DFT results

| Formula | Space group | Functional | Remark | Enthalpy of formation [eV atom⁻¹] | observed |
|---|---|---|---|---|---|
| Ca6SO2I6 | P-31m, #162 | r2SCAN+D3(BJ) | - | -2.26 | - |
| simple cubic barium bismuthate | - | r2SCAN | - | -1.97 | - |
| MoNbS4 | Pmmn | r2SCAN | doubtful: it includes the strain energy of another functional's geometry | -1.10 | - |
| BaPtGe3 | I4mm | SOGGA11 | - | -0.75 | - |
| ordered CdSe0.25Te0.75 | P3m1, #156 | SevenNet-0 (machine-learned potential) | - | -0.51 | - |
| ordered Hf0.25Zr0.75Co | Pmmm, #47 | BEEF-vdW | doubtful: it includes the strain energy of another functional's geometry | -0.30 | - |
| V4AuAlB2 | P-6m2, #187 | OFR2 | - | -0.30 | - |
| Pt4Au2Ag3 | C2/m | PBEsol | - | 0.04 | - |
| Sb2Se3 | P-3m1 | PBEsol+D3(BJ) | - | -0.26 | Sb2Se3 (Pnma): formation enthalpy = -30.5 kcal/mol (298 K, high-temperature calorimetry) |
| K2CaMn2Te4 | Cm | PBEsol | - | -0.79 | - |
| ordered Ge0.2Si0.8C | P3m1, #156 | PET-MAD-S 1.6 (machine-learned potential) | - | -0.19 | - |
| Ba2Ti2O5 | Pmmm, #47 | MACE-MPA-0 (machine-learned potential) | - | -2.98 | - |